| Compound | Space group | System | expt. | Method | Remark | Result |
|---|---|---|---|---|---|---|
| CdHg2Zn2Te5 | C2 | (100) face, 20.0 Å film | - | DFT (PBEsol) | - | E_surf 0.5 J/m2 |
| ZrO2 | C2/m | (010) surface, 16.3 Å film | ZrO2 (amorphous): mean surface energy = 0.7 J/m² (surface enthalpy, derived from calorimetric data) | DFT (PBEsol) | - | E_surf 1.4 J/m2 |
| MoCo2Ni | I-4m2 | (100) face, 3.5 Å film | - | r2SCAN meta-GGA | - | E_surf 2.8 J/m2 |
| Ru5Rh | C2/m | neutral missing rhodium atom (v_{Rh}), 36-atom cell | - | r2SCAN meta-GGA | - | electronic density of states near the Fermi level (within about 0.4 eV) 0.896 states/eV per atom |
| Co2Pd2Ni3 | Imm2 | - | - | SevenNet-0 (machine-learned potential) | without LO-TO splitting | highest Γ-point phonon frequency 249 cm-1 |
| AlSb | P42/mnm | (001) face, 10.9 Å film | - | SOGGA | doubtful: it includes the strain energy of another functional's geometry | E_surf 0.5 J/m2 |
| LiYW2O8 | P2/c | lithium-site lead (Pb_{Li}), 1 in 4 | - | DFT (PBEsol) | - | net magnetic moment of the simulation cell (spin only) 1 μB; maximum spin magnetic moment on a single atom 0.115 μB |
| Fe2Ni7 | P-31m | (0001) face, 12.0 Å film | - | optB88-vdW | - | vacuum work function 4.8 eV |